{"formula": "amorphous SiO2 with 4.1 OH per nm²", "case": "reaction [CH3O3S]* + Ru(EtCp)2 → EtCp* + [CH3O3S]Ru(EtCp) (Ru(EtCp)2 = bis(ethylcyclopentadienyl)ruthenium) at a full inhibitor layer of methanesulfonic acid (bound by MeSO3H + OH* → CH3SO3* + H2O; 3.4 per nm²), 1.45 nm² cell, gas at 10 Pa", "xc": "transition-state theory on optB88-vdW//r2SCAN+rVV10", "remark": "not checked against measurements; from a constrained structure, not a true saddle; one patch of a glass that a learned potential made; the constraint may raise the top; the slab has a lower form; with estimated vibrations", "lg(r_net / s⁻¹) per site, competing pathways excluded, T = 150 °C": -33.7, "lg(r_net / s⁻¹) per site, competing pathways excluded, T = 250 °C": -27.9, "lg(r_net / s⁻¹) per site, competing pathways excluded, T = 350 °C": -23.9}
{"formula": "the aqueous cleavage of the Si-N bond of Si(OH)3-NHSi(CH3)3 (a cluster model of SiCN) by HF2⁻", "case": "3 further explicit waters, etchant at 1 mol/L, associative path", "xc": "PBE0-D3(BJ)/SMD//B3LYP-D4", "remark": "this method missed its lab check; ωB97M-V's Si-N barriers are far below those from measured etch rates", "Gibbs free energy barrier at 25 °C (largest rise from the reactants or any preceding minimum) [kJ mol⁻¹]": 49.2, "log10 of the Eyring rate constant per bond (s⁻¹) at 25 °C and 1 M etchant": 4.2}
{"formula": "Mo(CO)6 adsorbed on fluorinated monoclinic HfO2(001), with 7.6 bridging F per nm²", "case": "coverage 0.95 per nm², intact", "xc": "r2SCAN+rVV10", "remark": "one of several forms of this termination; the surface is metastable, as it has a lower form", "Bader net charge on the adsorbed molecule or its fragments [e]": 0.04, "vacuum level shift upon adsorption [eV]": -0.88}
{"formula": "ε-Cu₃Sn", "sg": "Pmmn", "case": "lattice constants a < c < b", "xc": "r2SCAN + Boltzmann transport with electron-phonon scattering", "remark": "this method missed its lab check", "electrical resistivity due to phonon scattering at 295 K, current along a [uOhm cm]": 5.40, "ρ_ph along the b axis at 295 K [uOhm cm]": 6.16, "electrical resistivity due to phonon scattering at 295 K, current along c [uOhm cm]": 6.89, "phonon-limited ρ (295 K, from direction-averaged σ) [uOhm cm]": 6.09, "carrier mean free path of the electrons at 295 K, as the ρλ product over the electron-phonon resistivity [nm]": 15.9}
{"formula": "amorphous Al₂O₃ surface bearing 7.2 OH groups per nm²", "case": "reaction O-H* + Ru(EtCp)2 → O-Ru(EtCp)* + EtCpH (Ru(EtCp)2 = bis(ethylcyclopentadienyl)ruthenium) at a full inhibitor layer of acetylacetone (enol) (bound by Hacac + OH* → C5H7O2* + H2O; 3.6 per nm²), simulation cell cross-section 1.11 nm²", "xc": "HSE06-D3(BJ)//r2SCAN+rVV10", "remark": "not checked against measurements; from a constrained structure, not a true saddle; one patch of a glass that a learned potential made; the slab has a lower form", "transition-state level, with the zero of energy at the separated reactants [eV]": 4.35, "change in transition-state energy on inhibition, inhibited minus uninhibited, most favourable site on each surface [eV]": 3.39}
{"formula": "layered hexagonal phase of GaN with a boron cation fraction of 8.33%, constrained to stay flat", "case": "-2% biaxial strain relative to the wurtzite phase's (0001) plane, one Ga₄₄B₄N₄₈ SQS cell", "xc": "HSE06 on r2SCAN+rVV10 geometries", "remark": "not checked against measurements", "energy referenced to the wurtzite film [meV per formula unit]": 529.2}
{"formula": "the gas-phase protolysis GeH4 + N2H4 → GeH3NHNH2 + H2", "xc": "ωB97M-V//ωB97X-D3(BJ)", "remark": "this method missed its lab check on activation energies", "enthalpy barrier at 298 K with respect to the free reactants on the singlet potential energy surface [kJ mol⁻¹]": 195.2}
{"formula": "two-atom system of uncharged Na and As in free space", "case": "energies in the center-of-mass system, collision at zero impact parameter, lowest state found", "xc": "scalar-relativistic Hartree-Fock", "remark": "not checked against measurements", "distance of closest approach at 1 eV [Å]": 2.173, "distance of closest approach at 3 eV [Å]": 1.916, "distance of closest approach at 10 eV [Å]": 1.534, "distance of closest approach at 30 eV [Å]": 1.177, "distance of closest approach at 100 eV [Å]": 0.890, "distance of closest approach at 300 eV [Å]": 0.674}
{"formula": "Al(CH₃)I₂(ads) → Al(CH₃)I(ads) + I(ads) on Al-terminated θ-phase CuAl₂(001)", "xc": "rev-vdW-DF2", "remark": "this method missed its lab check", "activation energy (E_a) relative to the adsorbed reactant state [eV]": 0.20, "energy of the activated complex relative to the reactant in the gas phase [eV]": -1.74}
{"formula": "HfCp2Me2 adsorbed on β-Si3N4(0001) with 6.0 F and 6.0 NH per nm²", "case": "molecular adsorbate, areal density 0.67 nm⁻²", "xc": "ωB97M-V//r2SCAN+rVV10", "remark": "not checked against measurements; at best metastable, as a reacted form is lower in r2SCAN+rVV10", "adsorption energy (negative if bound) [eV]": -0.67}
{"formula": "amorphous InGaZnO₄ cooled from the melt at 270 K/ps", "case": "O atom (bonded to 2 Ga and 2 Zn; 3.09 Å from the defect) at an O vacancy holding one H (charge -1; as H on metal; the missing O was bonded to 2 In and 2 Zn; nearest metals Zn at 1.7 Å, Zn at 1.9 Å, In at 2.7 Å, In at 2.7 Å and Ga at 3.2 Å)", "xc": "DFT (r2SCAN)", "remark": "such values missed their lab check; a learned potential made the glass; metals trap two of the electrons, and in HSE06 such forms are almost never as stable as charge +1; includes a lasting rearrangement of the glass", "¹⁷O quadrupolar coupling constant C_Q [MHz]": -2.54, "η (EFG)": 0.53}
{"formula": "Cu", "sg": "Fm3̄m", "case": "free-standing 0.48 nm diameter [110] nanowire, periodic cell containing 4 atoms", "xc": "DFT (r2SCAN)", "remark": "not checked against measurements", "formation energy per atom relative to the parent bulk crystal at 0 K [eV atom⁻¹]": 1.085, "excess energy per unit nominal surface area at 0 K [J m⁻²]": 1.83}
{"formula": "TiN", "sg": "Fm-3m", "xc": "PBEsol on rescaled r2SCAN geometries", "remark": "not checked against measurements", "area-normalized bulk ballistic conductance G_bal/A along [11̄0] at room temperature [×10¹⁵ S/m²]": 1.27}
{"formula": "Cl-capped silicon (100)-(2×1) surface, one Cl on each atom of the dimers", "case": "inhibitor layer of butanethiol (bound by BuSH + Cl* → C4H9S* + HCl), simulation cell cross-section 1.18 nm²", "xc": "r2SCAN+rVV10", "remark": "this method missed its lab check on layers' densities and losses; this layer may not form", "mean reaction energy of the molecules added between 5.1 and 5.9 per nm² [eV]": 0.45}
{"formula": "tetragonal MgF₂", "case": "As_F, chemical potentials referenced to the elemental phases", "xc": "r2SCAN with HSE06 band edges", "remark": "not checked against measurements", "defect formation enthalpy with the Fermi energy at midgap [eV]": 10.07, "q minimizing the formation energy E_f(q) at E_F = E_g/2 above the VBM [e]": 1}
{"formula": "aqueous conversion of [In(C2O4)(OH)(H2O)3] (octahedral, singlet, ligand bound by 2 carboxyl O) to [In(C2O4)(OH)(H2O)2] (trigonal bipyramidal, singlet, ligand bound by 2 carboxyl O)", "case": "balanced by liquid water; ligand, in any protonation state: oxalate", "xc": "ωB97M-V/SMD//B3LYP-D4 with no outer waters", "remark": "not checked against measurements", "standard Gibbs energy difference (products − reactants) at 25 °C [kJ mol⁻¹]": 20.5}
{"formula": "amorphous mixed oxide of indium, gallium and zinc in the atomic proportions 5:1:3", "case": "O atom (bonded to 1 In and 2 Zn; to 2 In and 2 Zn without the defect; 3.23 Å from the defect) at interstitial H (charge -1; as a hydroxyl; nearest metals Zn at 2.7 Å, In at 2.8 Å, In at 2.8 Å, In at 2.8 Å and Zn at 2.9 Å)", "xc": "DFT (r2SCAN)", "remark": "such values missed their lab check; a learned potential made the glass; it may ionize in a larger cell; metals trap two of the electrons, and in HSE06 such forms are almost never as stable as charge +1; includes a lasting rearrangement of the glass; the sign means little, as η is near 1", "¹⁷O quadrupolar coupling constant C_Q [MHz]": 4.03, "η (EFG)": 0.93}
{"formula": "Fe_i in amorphous SiO₂", "case": "total charge -1, E_F halfway between the band edges, sample mean over cells with the metal at each cell's lowest-energy site", "xc": "DD-PBE0 on r2SCAN geometries", "remark": "not checked against measurements; a learned potential made the glass", "solution energy relative to an isolated Fe atom [eV]": 2.90}
{"formula": "formation of SiI* and an adsorbed fluorine atom from SiFI* on silicon-terminated C49-type TiSi₂(021) (Miller indices for a < c < b)", "xc": "r2SCAN+rVV10//rev-vdW-DF2", "remark": "not checked against measurements", "energy change of the surface reaction, each species adsorbed on its own [eV]": -0.23}
{"formula": "ClF3 adsorbed on fluorinated β-Ga2O3(010), with 2.9 terminal F and 8.7 bridging F per nm²", "case": "coverage 0.73 per nm², intact", "xc": "r2SCAN+rVV10", "remark": "not checked against measurements; the surface is metastable, as it has a lower form", "adsorption energy (negative if bound) [eV]": -1.45}
{"formula": "gaseous CFBr2", "case": "name: dibromofluoromethyl radical", "xc": "CCSD(T)//ωB97X-D3(BJ)", "adiabatic ionisation potential (AIP) [eV]": 8.01}
{"formula": "atomic Si adsorbed on Mo(110) precovered with 7.1 SiCl per nm²", "case": "1.12 nm² cell", "xc": "rev-vdW-DF2", "remark": "this method missed its lab check on clean surfaces", "ΔE_f [SiH₄(g)/H₂(g) reference] [eV]": 0.05, "E_ads − E_ads(clean surface), positive if weaker [eV]": 1.20}
{"formula": "amorphous mixed oxide of indium, gallium and zinc in the atomic proportions 4:1:1", "case": "O atom (neighbours Zn at 2.05 Å (which has 4 O), Zn at 2.08 Å (4 O), In at 2.17 Å (3 O), In at 2.22 Å (6 O); 3.12 Å from the defect) at an O vacancy (charge +1; the missing O was bonded to 2 In and 1 Ga; nearest metals In at 1.5 Å, Ga at 2.6 Å, In at 2.7 Å, Zn at 3.2 Å and In at 4.7 Å)", "xc": "LAK on r2SCAN geometries", "remark": "not checked against measurements; a learned potential made the glass; this form is never the stable one in HSE06", "¹⁷O isotropic hfcc [MHz]": -49.1, "¹⁷O hyperfine tensor eigenvalue closest to zero [MHz]": -37.9, "intermediate-magnitude principal value of the ¹⁷O hyperfine tensor [MHz]": -38.3, "largest-magnitude principal value of the ¹⁷O hyperfine tensor [MHz]": -71.2}
{"formula": "rutile TiO₂", "case": "(v_O–Hᵢ) defect complex, charge +1, C2v symmetry, atom: the defect's H, with 3 Ti and 1 O as neighbours", "xc": "DFT (r2SCAN)", "remark": "the perfect host has unstable modes in r2SCAN; the H fills the vacancy", "Einstein wavenumber ν̃_E in the stiffest direction with the remaining atoms held fixed [cm-1]": 1137, "ν̃_E (intermediate-stiffness axis, all other atoms fixed) [cm-1]": 976, "Einstein wavenumber along the softest principal axis (all other atoms fixed) [cm-1]": 785}